First-principles data

PBEsol gives antifluorite sodium monoxide a formation energy per atom of -1.2 eV per atom. Experiment gives it a formation enthalpy of -99 kcal/mol (298 K).
PBEsol gives Fe4CoNiPt2 (Pmmm) (1 + 1 superlattice) a theoretical density of 12.47 g/cm3, an avg. NN distance r_NN of 2.490 Å, a cell parameter a of 2.621 Å, a cell length b of 3.578 Å, a c-axis length of 10.38 Å and a mean interatomic distance between cobalt and its 12 nearest neighbouring atoms of 2.551 Å.
PET-OMat-S (machine-learned potential) gives Bi1 Na6 P1 (P-3m1) (2/2 SL) a VRH shear modulus G of 9.84 GPa and a Hill-averaged Young's modulus of 25.08 GPa.
LDA predicts that Al1 Hf3 Sn1 Zr3 (R3) (1/1 SL) has a mean density of states in a window of roughly ±0.4 eV centred on E_F of 1.183 states/eV per atom.
LDA+U gives an isolated sheet of cobalt(IV) oxide (parallel-stacked bilayer, O on top of O) a valence band maximum below the vacuum level of 8.5 eV.
PET-MAD-S 1.6 (machine-learned potential) gives As1 Ga4 In2 P1 Sb4 (P3m1) (1/1 SL) a VRH shear modulus G of 29.81 GPa, a Hill-averaged Young's modulus of 75.16 GPa, an elastic modulus C11 of 97.67 GPa, an elastic modulus C12 of 33.16 GPa, an elastic modulus C13 of 25.77 GPa and an elastic modulus C33 of 106.8 GPa.
PBE+D3(BJ) predicts that an isolated sheet of Ga2 S1 Se1 (2L, θ = 180°, S atop Ga) has a cell parameter a of 3.691 Å, an avg. NN distance r_NN of 2.419 Å, a height difference Δz between the highest and lowest atoms of 12.64 Å and a center-to-center interlayer distance of 7.891 Å.
LDA predicts that a sheet of InGaS2 (two layers, parallel, S over a hollow) has a calculated lowest direct bandgap of 1.334 eV.
PBEsol gives Al2 Ba1 Ga2 (Fmmm) (3/3 SL) a mean interatomic distance between gallium and its 4 nearest neighbouring atoms of 2.658 Å.
SevenNet-l3i5 (machine-learned potential) predicts that Al2 As1 P1 (R3m) has a V/N of 22 Å3/atom.
PBE+D3(BJ) gives Janus SnSSe a cell parameter a of 3.754 Å, a c-axis length of 5.910 Å, a theoretical density of 5.288 g/cm3, an avg. NN distance r_NN of 2.643 Å and a mean interatomic distance between tin and its 6 nearest neighbouring atoms of 2.657 Å.
r²SCAN gives Al1 Ga2 In1 Sb4 (P2221) (2/2 SL) a calculated band gap of 0.0 eV.